First-principles data

1. reaction TaH3(cyclo[CCHCHCHCH])(Cp)* → TaH3(Cp)* + cyclo[CCHCHCHCH]* on Si-terminated TaSi2(10-12): rev-vdW-DF2 (remark: the barrier may be too low, as DFT didn't follow the whole path) transition-state Ta–C bond length for the bond being broken 3.27 angstrom, imaginary frequency of the transition state (magnitude, rigid slab) 35 1/cm, net Bader charge of the adsorbate at the transition state -1.60 e, change in forward activation energy on including zero-point energy 0.01 eV
2. Ta(C$_2$H$_5$)Br$_4$* dissociation to TaBr$_4$* + C$_2$H$_5$* on Al$_3$Ta(110)-Al: rev-vdW-DF2 (remark: the barrier may be too low, as DFT didn't follow the whole path) transition-state Ta–C bond length for the bond being broken 3.25 angstrom, imaginary frequency of the transition state (magnitude, rigid slab) 39 1/cm, net Bader charge of the adsorbate at the transition state -2.28 e, change in forward activation energy on including zero-point energy -0.04 eV